compound & case & method & remark & quadrupole coupling C_Q of ⁷¹Ga [MHz] & field-gradient asymmetry η \\
\hline
low-density amorphous structure of InGaZnO$_4$ at 4.75 grams per cubic centimetre & Ga atom (bonded to 4 O; 3.19 Å from the defect) at an O vacancy (charge +2; the missing O was bonded to 2 In, 1 Ga and 1 Zn; nearest metals Ga at 2.1 Å, In at 2.2 Å, In at 2.7 Å, Zn at 2.9 Å and Ga at 3.1 Å) & r2SCAN meta-GGA & such values missed their lab check; a learned potential made the glass; includes a lasting rearrangement of the glass & 24.4 & 0.71 \\